DFT results

gaseous W(CO)(PH3), name: carbonyl(phosphine)tungsten / CCSD(T)//ωB97X-D3(BJ) (remark: not checked against measurements) / vertical ionization energy 6.78 eV / adiabatic ionization energy 6.25 eV / vertical electron affinity 1.30 eV / adiabatic electron affinity 1.37 eV / anion vertical detachment energy 1.42 eV
gaseous Ru(C2Me2)(CO)3, name: (2-butyne)tricarbonylruthenium / ωB97M-V//ωB97X-D3(BJ) (remark: not checked against measurements) / vertical ionization energy 8.54 eV / vertical electron affinity 0.64 eV / adiabatic electron affinity 1.14 eV / anion vertical detachment energy 1.57 eV
gaseous InOBr, name: bromooxoindium / r2SCAN-D4//ωB97X-D3(BJ) (remark: not checked against measurements) / vertical ionization energy 9.45 eV / adiabatic ionization energy (the cation is rearranged) 8.82 eV / vertical electron affinity 1.09 eV / adiabatic electron affinity 2.19 eV / anion vertical detachment energy 3.11 eV
gaseous Sb(NMe2), name: (dimethylamido)antimony / CCSD(T)//ωB97X-D3(BJ) (remark: not checked against measurements; a ground state's spin is unsure; spin-contaminated) / vertical ionization energy 6.87 eV
gaseous Mo(MeCp)(CO)2(NO), name: dicarbonyl(methylcyclopentadienyl)(nitrosyl)molybdenum / B2GP-PLYP-D3(BJ)//ωB97X-D3(BJ) (remark: not checked against measurements; the double hybrid and the other functionals disagree; spin-contaminated) / vertical ionization energy 8.44 eV / adiabatic ionization energy 8.26 eV
gaseous CuMe, name: methylcopper / CCSD(T)//ωB97X-D3(BJ) (remark: not checked against measurements) / vertical ionization energy 8.82 eV / adiabatic ionization energy 8.65 eV / vertical electron affinity 0.36 eV / adiabatic electron affinity 0.39 eV / anion vertical detachment energy 0.43 eV
gaseous Zr(OtBu)3, name: tris(tert-butoxo)zirconium / r2SCAN-D4//ωB97X-D3(BJ) (remark: not checked against measurements) / vertical ionization energy 5.80 eV / adiabatic ionization energy 5.51 eV / vertical electron affinity 0.15 eV / adiabatic electron affinity 0.23 eV / anion vertical detachment energy 0.25 eV
gaseous ZnMe2(NHMe2), name: (dimethylamine)dimethylzinc / B2GP-PLYP-D3(BJ)//ωB97X-D3(BJ) (remark: not checked against measurements) / vertical ionization energy 8.46 eV / adiabatic ionization energy 7.47 eV
gaseous HfCl(OMe)2, name: chlorodimethoxohafnium / B2GP-PLYP-D3(BJ)//ωB97X-D3(BJ) (remark: not checked against measurements) / vertical ionization energy 6.72 eV / adiabatic ionization energy 6.46 eV / vertical electron affinity 0.60 eV / adiabatic electron affinity 0.64 eV / anion vertical detachment energy 0.70 eV
gaseous GeCl3(NCO), name: trichloro(isocyanato)germane / ωB97M-V//ωB97X-D3(BJ) (remark: not checked against measurements) / vertical ionization energy 11.58 eV / adiabatic ionization energy 11.00 eV / vertical electron affinity 0.42 eV / adiabatic electron affinity 1.93 eV / anion vertical detachment energy 3.70 eV
gaseous SiMe2(NEtMe), name: (ethylmethylamido)dimethylsilicon / PBE0-D3(BJ)//ωB97X-D3(BJ) (remark: not checked against measurements) / vertical ionization energy 6.38 eV / adiabatic ionization energy 5.42 eV / vertical electron affinity 0.09 eV / adiabatic electron affinity 0.72 eV / anion vertical detachment energy 1.47 eV
gaseous Al(OSiH3), name: (siloxo)aluminium / B2GP-PLYP-D3(BJ)//ωB97X-D3(BJ) (remark: not checked against measurements) / vertical ionization energy 9.00 eV / adiabatic ionization energy 8.79 eV
gaseous InH(NEtMe), name: (ethylmethylamido)hydridoindium / r2SCAN-D4//ωB97X-D3(BJ) (remark: not checked against measurements) / vertical ionization energy 7.46 eV / adiabatic ionization energy 6.30 eV / vertical electron affinity 0.99 eV / adiabatic electron affinity 1.57 eV / anion vertical detachment energy 1.84 eV
gaseous Cu(OEt), name: ethoxocopper / B2GP-PLYP-D3(BJ)//ωB97X-D3(BJ) (remark: not checked against measurements) / vertical ionization energy 8.53 eV / adiabatic ionization energy 8.33 eV / vertical electron affinity 0.95 eV / adiabatic electron affinity 1.03 eV / anion vertical detachment energy 1.15 eV
gaseous AgCl(PH3), name: chloro(phosphine)silver / B2GP-PLYP-D3(BJ)//ωB97X-D3(BJ) (remark: not checked against measurements) / vertical ionization energy 9.39 eV / adiabatic ionization energy 9.30 eV / vertical electron affinity 0.18 eV / adiabatic electron affinity 0.29 eV / anion vertical detachment energy 1.00 eV
gaseous GeF2(OH)2, name: difluorodihydroxygermane / PBE0-D3(BJ)//ωB97X-D3(BJ) (remark: not checked against measurements) / vertical ionization energy 12.64 eV / adiabatic ionization energy 11.85 eV / adiabatic electron affinity 0.77 eV / anion vertical detachment energy 3.06 eV
gaseous InHFCl, name: chlorofluorohydridoindium / PBE0-D3(BJ)//ωB97X-D3(BJ) (remark: not checked against measurements) / vertical ionization energy 11.45 eV / adiabatic ionization energy 10.91 eV / vertical electron affinity 0.40 eV / adiabatic electron affinity 1.64 eV / anion vertical detachment energy 2.66 eV
gaseous SnF2Br, name: bromodifluorotin / B2GP-PLYP-D3(BJ)//ωB97X-D3(BJ) (remark: not checked against measurements) / vertical ionization energy 10.21 eV / adiabatic ionization energy 9.29 eV / vertical electron affinity 3.44 eV / adiabatic electron affinity 4.12 eV / anion vertical detachment energy 4.52 eV
gaseous CoCl2Br, name: bromodichlorocobalt / B2GP-PLYP-D3(BJ)//ωB97X-D3(BJ) (remark: not checked against measurements) / vertical ionization energy 10.85 eV / adiabatic ionization energy (the cation is rearranged) 10.26 eV / adiabatic electron affinity 4.51 eV
gaseous WFCl, name: chlorofluorotungsten / ωB97M-V//ωB97X-D3(BJ) (remark: not checked against measurements; includes a large, rough spin-orbit shift; a ground state's spin is unsure) / vertical ionization energy 8.61 eV
gaseous TiOI, name: iodooxotitanium / CCSD(T)//ωB97X-D3(BJ) (remark: not checked against measurements; a large triples correction) / vertical ionization energy 8.12 eV
gaseous GaFBr, name: bromofluorogallium / CCSD(T)//ωB97X-D3(BJ) (remark: not checked against measurements) / vertical ionization energy 9.47 eV / adiabatic ionization energy 8.40 eV / vertical electron affinity 2.52 eV / adiabatic electron affinity 3.07 eV / anion vertical detachment energy 3.61 eV
gaseous InMe(OH), name: hydroxo(methyl)indium / PBE0-D3(BJ)//ωB97X-D3(BJ) (remark: not checked against measurements) / vertical ionization energy 7.61 eV / adiabatic ionization energy 6.66 eV / vertical electron affinity 1.20 eV / adiabatic electron affinity 1.54 eV / anion vertical detachment energy 1.88 eV
gaseous CuF(dmap), name: (1-dimethylamino-2-propoxo)fluorocopper / r2SCAN-D4//ωB97X-D3(BJ) (remark: not checked against measurements) / vertical ionization energy 8.22 eV / adiabatic electron affinity 1.63 eV
gaseous RhCp, name: (cyclopentadienyl)rhodium / ωB97M-V//ωB97X-D3(BJ) (remark: not checked against measurements) / vertical ionization energy 6.71 eV / adiabatic ionization energy 6.57 eV / vertical electron affinity 0.44 eV / adiabatic electron affinity 0.50 eV / anion vertical detachment energy 0.51 eV
gaseous SiF4(NHMe2), name: (dimethylamine)tetrafluorosilicon / r2SCAN-D4//ωB97X-D3(BJ) (remark: not checked against measurements) / vertical ionization energy 11.14 eV / adiabatic ionization energy (the cation is in loosely held pieces) 8.29 eV
gaseous Rh(OMe), name: methoxorhodium / ωB97M-V//ωB97X-D3(BJ) (remark: not checked against measurements) / vertical ionization energy 7.97 eV / adiabatic ionization energy (the cation is rearranged) 7.02 eV
gaseous GeMe3(NC4H8), name: trimethyl(pyrrolidino)germane / r2SCAN-D4//ωB97X-D3(BJ) (remark: not checked against measurements) / vertical ionization energy 7.48 eV / adiabatic ionization energy 6.72 eV
gaseous TaCl2, name: tantalum dichloride / CCSD(T)//ωB97X-D3(BJ) (remark: not checked against measurements; a ground state's spin is unsure) / vertical ionization energy 8.09 eV / adiabatic ionization energy 7.82 eV / vertical electron affinity 1.59 eV / adiabatic electron affinity 1.62 eV / anion vertical detachment energy 1.66 eV
gaseous W(NMe2), name: (dimethylamido)tungsten / r2SCAN-D4//ωB97X-D3(BJ) (remark: not checked against measurements) / vertical ionization energy 6.03 eV / adiabatic ionization energy 6.01 eV / vertical electron affinity 0.35 eV / adiabatic electron affinity 0.51 eV / anion vertical detachment energy 0.71 eV
gaseous PtOCl2, name: dichlorooxoplatinum / B2GP-PLYP-D3(BJ)//ωB97X-D3(BJ) (remark: not checked against measurements; a ground state's spin is unsure; lacks the spin-orbit correction) / vertical ionization energy 10.59 eV
gaseous SiMeF2, name: difluoro(methyl)silicon / CCSD(T)//ωB97X-D3(BJ) (remark: not checked against measurements) / vertical ionization energy 8.97 eV / adiabatic ionization energy 7.65 eV / vertical electron affinity 0.98 eV / anion vertical detachment energy 2.23 eV